Relaxed structures from a DFT study of Ge on Zr's site next to Ti on Zr's site in ZrO2 (P21/c)

They can include metastable forms, forms that only their symmetry keeps from distorting, and reference structures, such as a clean host or a free molecule. Many lattices were held, and may come from another functional. Learned potentials proposed many of the starting structures, and made any amorphous part.

A supercell with the defect (1 Ge, 96 O, 1 Ti and 46 Zr atoms), relaxed in r2SCAN:
144
Lattice="-4.2917 -10.4497 -5.2508 4.2917 -10.4497 5.2508 -11.1685 5.2249 5.2802" pbc="T T T"
Zr -3.428 -10.283 -3.788
O -4.98 -8.991 -2.896
O -4.494 -6.51 -2.474
O -4.515 -11.746 -2.436
O -2.658 -9.563 -1.859
O -2.594 -4.301 -1.857
O -2.606 -14.783 -1.821
O -7.771 -9.528 -1.831
Zr -6.075 -10.654 -1.507
Zr -6.028 -5.423 -1.481
Zr -3.821 -8.049 -1.161
Zr -3.814 -13.28 -1.092
Zr -8.965 -8.043 -1.083
O -2.1 -12.174 -0.788
O -7.264 -12.136 -0.769
O -12.418 -6.934 -0.761
O -7.257 -6.911 -0.771
O -2.108 -6.933 -0.803
O -2.101 -17.399 -0.699
O -5.376 -9.159 -0.154
O -0.218 -14.46 -0.11
O -5.384 -14.407 -0.103
O -10.523 -9.176 -0.103
O -0.254 -9.181 -0.141
O -10.545 -3.959 -0.111
O -0.237 -4.008 -0.115
O -5.344 -3.92 -0.129
O -10.069 -6.5 0.138
O -4.914 -6.475 0.145
O 0.139 -17.094 0.191
O -4.92 -11.721 0.157
O -3.006 -3.482 0.74
O -3.029 -13.988 0.797
O -8.182 -8.745 0.804
O -3.043 -8.739 0.774
O -13.414 -3.542 0.778
O -8.18 -3.529 0.786
Ti -1.468 -17.985 1.138
Zr -6.495 -12.837 1.124
Zr -1.33 -12.845 1.115
Zr -11.646 -7.629 1.128
Zr -6.48 -7.607 1.12
Zr -1.341 -7.619 1.099
Zr -11.685 -2.407 1.095
Zr -6.474 -2.381 1.105
Zr -1.288 -2.365 1.122
Zr -4.262 -15.45 1.526
Zr 0.877 -15.501 1.525
Zr -9.403 -10.226 1.545
Zr -4.237 -10.219 1.523
Zr 0.881 -10.216 1.486
Zr -9.406 -5.005 1.535
Zr -4.221 -4.97 1.515
Zr 0.914 -5.016 1.524
Zr -4.221 0.235 1.533
O -2.507 -16.64 1.838
O -2.523 -11.353 1.842
O -2.523 -6.112 1.831
O -7.692 -0.907 1.839
O -2.536 -0.893 1.845
O -7.699 -11.359 1.858
O -12.826 -6.124 1.86
O -7.694 -6.136 1.86
O -5.811 -14.339 2.511
O -0.652 -14.311 2.516
O -10.973 -9.117 2.541
O -5.805 -9.109 2.51
O -0.625 -9.106 2.508
O -10.986 -3.883 2.512
O -5.805 -3.874 2.5
O -0.638 -3.868 2.52
O -5.814 1.353 2.511
O -0.173 -11.77 2.746
O -5.339 -1.322 2.747
O -5.349 -17.003 2.754
O -10.506 -11.788 2.794
O -5.35 -11.792 2.77
O -10.494 -6.566 2.774
O -5.345 -6.552 2.781
O -0.192 -6.574 2.765
O -10.517 -1.333 2.757
O -3.461 -14.778 3.401
O -8.614 -14.745 3.397
O 1.742 -9.559 3.405
O -8.618 -9.531 3.437
O -3.449 -9.525 3.414
O -8.626 -4.309 3.416
O -3.445 -4.284 3.394
O -8.626 0.919 3.415
Zr -6.935 -15.906 3.746
Zr -1.752 -10.664 3.74
Zr -12.096 -5.444 3.733
Zr -1.757 -5.446 3.735
Zr -6.931 -0.199 3.737
Zr -12.075 -10.701 3.78
Zr -6.937 -10.693 3.76
Zr -6.927 -5.447 3.751
Zr -12.068 -0.227 3.757
Zr 0.552 -13.235 4.128
Zr -4.678 -2.824 4.149
Zr -9.908 -13.362 4.156
Zr -4.673 -13.287 4.159
Zr -9.833 -8.062 4.176
Zr -4.684 -8.063 4.166
Zr 0.519 -8.063 4.16
Zr -9.84 -2.827 4.153
Zr -9.87 2.419 4.208
O 2.347 -12.038 4.425
O -8.17 -12.171 4.474
O -2.962 -12.151 4.463
O -8.138 -6.916 4.51
O -2.975 -6.915 4.476
O -8.136 -1.69 4.471
O -11.379 -14.813 4.92
O -1.042 -9.168 5.14
O -6.242 -3.957 5.118
O -6.256 -9.185 5.154
O -5.8 -11.739 5.389
O -0.603 -11.705 5.368
O -10.934 -6.507 5.4
O -0.612 -6.5 5.383
O -10.931 -1.298 5.401
O -5.784 -1.27 5.391
O -5.793 -6.519 5.451
O -10.745 3.691 5.644
O -3.886 -8.763 6.031
O -9.069 -3.521 6.033
O -3.903 -3.534 6.032
O -8.989 1.61 6.046
O -9.078 -8.731 6.083
O 1.319 -8.691 6.078
Zr -7.382 -7.618 6.411
Zr -2.2 -7.614 6.366
Zr -7.363 -2.386 6.362
Zr -5.111 -10.227 6.794
Zr -5.132 -4.991 6.797
O -8.57 -11.362 7.099
O -3.439 -6.165 7.122
O -8.549 -6.068 7.143
O -8.586 -0.967 7.17
O -6.713 -3.866 7.716
O -6.668 -9.072 7.783
O -6.369 -6.456 8.176
Ge -7.913 -5.418 8.839
